DFT results

- electron-impact cracking of SiCl$_3$(OH) gas to SiCl$_2$(OH)⁺ + Cl + 2e⁻: ωB97M-V//ωB97X-D3(BJ) (remark: not checked against measurements) thermochemical threshold E$_{th}$(0 K) 12.26 eV
- β-Si$_3$N$_4$(0001) (6.0 NH$_2$/nm², 6.0 NH/nm²), N atom (in C6H19HfN4; bonded to 2 C and Hf; one of 2 alike) of the adsorbed product of the step N-Hf(NEtMe)3* + N2H4 → N-Hf(NEtMe)2(NHNH2)* + HNEtMe (earlier: Hf(NEtMe)4 binds at N-H and loses NEtMe as HNEtMe), coverage 0.67 per nm²: PBEsol ΔSCF on r2SCAN+rVV10 geometries (remark: not checked against measurements; the product may have lower forms) N 1s BE shift with respect to N attached to 2 C and one Hf in gas-phase tetrakis(ethylmethylamino)hafnium -1.51 eV
- substrate-free ZrO$_2$ film with a thickness of 2 cation layers, cut parallel to the (111) plane of the polar Pca21 crystal, polar axis c, with 4 H2O taken up on each face and 1 × (H⁺ taken off on the positive face and H⁺ added on the negative face) per 46 Å² cell: r2SCAN+rVV10 (remark: not checked against measurements) mean bond distance to the cations for 2-coordinate OH on the positively polarised face 2.19 Å, average QTAIM charge of OH with 2 cation neighbors at the surface with positive polarization charge -0.70 e, mean bond length ⟨d⟩ between H$_2$O and its 1 cation neighbour on the face with positive bound charge 2.31 Å, mean Bader charge of H$_2$O ligands bound to 1 cation on the face at the positive end of the polarization -0.01 e
- the gas-phase reaction Li(Me-amd) → Li + Me-amd, Me-amd: N,N'-dimethylacetamidinato: a collision-limit estimate on ωB97M(2)//PBE0-D3(BJ) (remark: not checked against measurements) log10 of an upper bound on the high-pressure rate constant in s⁻¹ at 200 °C -23.7, log10 of an upper bound on the high-pressure rate constant in s⁻¹ at 300 °C -16.6, log10 of an upper bound on the high-pressure rate constant in s⁻¹ at 400 °C -11.7
- Pca2₁ HfO$_2$ with Gd on 3.12% and Nb on 3.12% of the cation sites, stress-free, one quasi-random Hf30GdNbO64 cell, uniform polarization reversal with oxygen crossing the cation planes, through Pbcm: GGA-PBEsol (remark: the same calculation in r2SCAN+rVV10 missed its lab check; real films switch at far lower fields) intrinsic coercive field from max. dE/dP along the path, forward switching 19.4 MV/cm, ideal coercive field from the steepest point of the switching energy profile, backward 20.3 MV/cm
- elementary step *Zn(C$_2$H$_5$) + *MoOF$_4$ → *Zn(C$_2$H$_5$)F + *MoOF$_3$ on the Mo(110) surface: RPBE//rev-vdW-DF2 (remark: only an estimate, as no saddle converged) E$_{act}$ vs. separately adsorbed reactants 0.99 eV
- amorphous 4:2:3 indium-gallium-zinc oxide, O atom (bonded to 2 In, 1 Ga and 1 Zn; 2.64 Å from the defect) at an O vacancy (charge +2; the missing O was bonded to 2 In, 1 Ga and 1 Zn; nearest metals Zn at 2.0 Å, In at 2.2 Å, Ga at 2.3 Å, In at 2.6 Å and Zn at 3.1 Å): LAK on r2SCAN geometries (remark: such values missed their lab check; a learned potential made the glass; the sign means little, as η is near 1) ¹⁷O quadrupolar coupling constant C_Q -1.62 MHz
- amorphous HfO$_2$ with 6.7×10¹⁴ OH/cm², inhibitor layer of isopropanol (bound by iPrOH + OH* → C3H7O* + H2O), 1.19 nm² cell, 0.8 molecules per nm²: r2SCAN+rVV10 (remark: one patch of a glass that a learned potential made) vacuum-aligned highest occupied level of the slab -5.60 eV, LUMO energy of the slab relative to the vacuum level -1.25 eV